Computed values

Calculations on WRe(103) surface (P4/nmm) with r2SCAN yield a work function of 4.64 eV.